Computed values

| compound | space group | case | method | remark | result |
|---|---|---|---|---|---|
| wurtzite ZnSe | P63mc | +5.4% shear strain between [11-20] and [1-100] | WC | - | strain-induced change in total energy 4.541 meV atom⁻¹; shearing stress 1.196 GPa |
| LiBeAs | P4/nmm | +3% biaxial strain in the (100) plane | r2SCAN+D3(BJ) | - | strain-induced change in total energy 11.69 meV atom⁻¹; mean in-plane stress σ∥ (positive = tensile) 4.150 GPa |
| zinc-blende MgSe | F-43m | -2.4% biaxial strain in the (111) plane | MACE-MPA-0 (machine-learned potential) | - | strain-induced change in total energy 9.402 meV atom⁻¹; mean in-plane stress σ∥ (positive = tensile) -2.367 GPa |
| SC16 GaAs | Pa-3 | +1.5% biaxial strain in the (111) plane | GFN1-xTB (tight binding) | - | strain-induced change in total energy 3.099 meV atom⁻¹; mean in-plane stress σ∥ (positive = tensile) 1.460 GPa |
| Ba2TlTaO6 | Fm-3m | uniaxial [001] strain of +1.6%, laterally clamped | DFT-PBEsol | - | strain-induced change in total energy 2.617 meV atom⁻¹; uniaxial stress σ (positive in tension) 3.437 GPa |
| Hf2GeN4 | I-42d | -1.2% [001] uniaxial strain | r2SCAN+D3(BJ)-ATM+SOC | - | strain-induced change in total energy 1.508 meV atom⁻¹; uniaxial stress σ (positive in tension) -3.228 GPa |
| BAl2N3 | Cc | (100) biaxial strain, ε = -2% | DFT-PBEsol | - | strain-induced change in total energy 13.34 meV atom⁻¹; mean in-plane stress σ∥ (positive = tensile) -12.62 GPa |
| KCuO | I4/mmm | (001) biaxial strain, ε = -1.5% | SevenNet-l3i5 (machine-learned potential) | - | strain-induced change in total energy 2.240 meV atom⁻¹; mean in-plane stress σ∥ (positive = tensile) -1.215 GPa |
| YHf2N3 | P-3m1 | +1% [0001] uniaxial strain | SevenNet-0 (machine-learned potential) | - | strain-induced change in total energy 0.842 meV atom⁻¹; uniaxial stress σ (positive in tension) 2.183 GPa |
| Mg2ZnCdTe4 | Pm | (001) biaxial strain, ε = -1.2% | DFT-r2SCAN | - | strain-induced change in total energy 1.924 meV atom⁻¹; mean in-plane stress σ∥ (positive = tensile) -0.786 GPa |
| hexagonal zinc telluride | P63mc | (10-10) biaxial strain, ε = +1.5% | DFT-r2SCAN | - | strain-induced change in total energy 3.779 meV atom⁻¹; mean in-plane stress σ∥ (positive = tensile) 1.390 GPa |
| ordered Sn0.75Ge0.25O2 | P-4m2 | (110) biaxial strain, ε = +2% | DFT-r2SCAN | - | strain-induced change in total energy 6.563 meV atom⁻¹; mean in-plane stress σ∥ (positive = tensile) 4.074 GPa |
| β-tellurium trioxide | - | +2% [0001] uniaxial strain | MACE-MPA-0 (machine-learned potential) | - | strain-induced change in total energy 2.456 meV atom⁻¹; uniaxial stress σ (positive in tension) 3.307 GPa |
| ordered InP0.8Sb0.2 | Imm2 | (100) biaxial strain, ε = -2.4% | GFN1-xTB (tight binding) | - | strain-induced change in total energy 9.589 meV atom⁻¹; mean in-plane stress σ∥ (positive = tensile) -2.274 GPa |
| BiRhI6 | C2 | -1.5% [100] uniaxial strain | r2SCAN+D3(BJ) | - | strain-induced change in total energy 0.662 meV atom⁻¹; uniaxial stress σ (positive in tension) -0.368 GPa |
| In2SeS | Cm | -1% uniaxial strain along [010] | rev-vdW-DF2 | - | strain-induced change in total energy 0.428 meV atom⁻¹; uniaxial stress σ (positive in tension) -0.536 GPa |
| SrPb3S4 | R-3m | -1% [1-100] uniaxial strain | mBEEF | - | strain-induced change in total energy 0.659 meV atom⁻¹; uniaxial stress σ (positive in tension) -0.693 GPa |
| BSi2As | I-42d | (100) biaxial strain, ε = +1% | DFT-PBEsol | - | strain-induced change in total energy 2.106 meV atom⁻¹; mean in-plane stress σ∥ (positive = tensile) 2.069 GPa |
| ZrNbAs | I4/mmm | (001) biaxial strain, ε = -0.8% | DFT-HSE06 | doubtful | strain-induced change in total energy 2.392 meV atom⁻¹ |
| Ru2RhNiAl4 | Pmm2 | -3% [100] uniaxial strain | r2SCAN+SOC | - | strain-induced change in total energy 11.02 meV atom⁻¹; uniaxial stress σ (positive in tension) -9.236 GPa |
| zinc-blende cadmium telluride | - | (110) biaxial strain, ε = -1% | DFT-PBEsol | - | strain-induced change in total energy 1.404 meV atom⁻¹; mean in-plane stress σ∥ (positive = tensile) -0.658 GPa |
| LiC2O2 | C2/m | +1% biaxial strain in the (010) plane | mBEEF | - | strain-induced change in total energy -0.390 meV atom⁻¹; mean in-plane stress σ∥ (positive = tensile) 1.056 GPa |
| AgCuGa2O4 | P-6m2 | (0001) biaxial strain, ε = -2.4% | PET-OMat-S (machine-learned potential) | - | strain-induced change in total energy 11.97 meV atom⁻¹; mean in-plane stress σ∥ (positive = tensile) -7.061 GPa |
| LiZrPtGa | F-43m | +4.5% biaxial strain in the (001) plane, other dimensions held | DFT-PBEsol | - | strain-induced change in total energy 53.16 meV atom⁻¹; mean in-plane stress σ∥ (positive = tensile) 11.16 GPa |
| MgHgZn2Se4 | P-4m2 | (001) biaxial strain, ε = -3% | DFT-PBEsol | - | strain-induced change in total energy 8.510 meV atom⁻¹; mean in-plane stress σ∥ (positive = tensile) -1.884 GPa |
| MoNiAl2 | Fm-3m | +3% (001) biaxial strain, out-of-plane dimension fixed | MACE-MPA-0 (machine-learned potential) | - | strain-induced change in total energy 23.62 meV atom⁻¹; mean in-plane stress σ∥ (positive = tensile) 8.651 GPa |
| famatinite Cu3SbS4 | - | (100) biaxial strain, ε = +1.6% | PET-MAD-S 1.6 (machine-learned potential) | - | strain-induced change in total energy 2.323 meV atom⁻¹; mean in-plane stress σ∥ (positive = tensile) 1.205 GPa |
| zinc-blende mercuric selenide | - | (110) biaxial strain, ε = -1% | Stillinger-Weber (force field) | - | strain-induced change in total energy 1.426 meV atom⁻¹; mean in-plane stress σ∥ (positive = tensile) -0.814 GPa |
| LT-TiPtGe | - | (110) biaxial strain, ε = +3% | DFT-r2SCAN | - | strain-induced change in total energy 25.98 meV atom⁻¹; mean in-plane stress σ∥ (positive = tensile) 7.552 GPa |
| niobium arsenide (NbAs) | I41md | (100) biaxial strain, ε = +2.4% | DFT-r2SCAN | - | strain-induced change in total energy 15.65 meV atom⁻¹; mean in-plane stress σ∥ (positive = tensile) 5.887 GPa |
| In2GaAsSb2 | P3m1 | (0001) biaxial strain, ε = -1.5% | SevenNet-0+D3(BJ) (machine-learned potential) | - | strain-induced change in total energy 2.816 meV atom⁻¹; mean in-plane stress σ∥ (positive = tensile) -1.008 GPa |
| silicon carbide (SiC) | P42/mnm | -1% [100] uniaxial strain | GFN1-xTB (tight binding) | - | strain-induced change in total energy 1.117 meV atom⁻¹; uniaxial stress σ (positive in tension) -3.005 GPa |